Calculated properties

1. SiC on Si-terminated NbSi2(10-12): rev-vdW-DF2 (remark: this method missed its lab check) formation energy (gas-phase references: CH4, SiH4, H2) 0.55 eV
2. NH3 adsorbed on GaAs(110) with one OH on each top Ga and one H on each top As, coverage 0.74 per nm², intact: r²SCAN+rVV10 (remark: the surface is metastable, as it has a lower form; at best metastable, as a reacted form is lower in r2SCAN+rVV10; a bond of the surface opens) sum of the net atomic Bader charges over the adsorbate 0.14 e, vacuum level shift upon adsorption -0.68 eV
3. [Zn(C2O4)(OH)(H2O)2]- (solvent: water), distorted trigonal bipyramidal, singlet, ligand bound by 2 carboxyl O; ligand, in any protonation state: oxalate: B3LYP-D4/C-PCM with no outer waters d_min(Zn–O_carboxyl) 2.038 Å, max r(Zn–O) for bound carboxyl O 2.110 Å, Zn–OH distance 1.918 Å, minimum Zn–O(H2O) bond distance 2.128 Å, maximum Zn–O(water) bond length 2.202 Å
4. isolated neutral C–Ir atom pair, lowest electronic state found, spin-unrestricted: scalar-relativistic r²SCAN net unpaired electron count at an internuclear distance of 0.2 Å 1, net unpaired electron count at an internuclear distance of 0.25 Å 1, net unpaired electron count at an internuclear distance of 0.3 Å 1, net unpaired electron count at an internuclear distance of 0.35 Å 1, net unpaired electron count at an internuclear distance of 0.4 Å 1, net unpaired electron count at an internuclear distance of 0.45 Å 1
5. HCO* on Al/Ir-terminated IrAl(110): rev-vdW-DF2 (remark: this method missed its lab check) formation energy (gas-phase references: CH4, H2O, H2) 1.05 eV
6. Ti (P63/mmc), randomly placed interstitial N atoms, 3.1 per 100 lattice sites: GGA-PBEsol typical N–N NN distance 4.89 Å, typical separation of N from its nearest Ti neighbour 2.04 Å, typical Ti–Ti NN distance 2.83 Å
7. NH3* + I* → NH2* + HI* on Si-terminated CoSi2(111): optB88-vdW//rev-vdW-DF2 (remark: the same calculation in rev-vdW-DF2 missed its lab check) transition-state energy relative to the separately adsorbed reactants 1.41 eV
8. W (Pm-3n), interstitial Cu: r²SCAN (remark: not checked against measurements) solution energy of Cu relative to bulk Cu 6.02 eV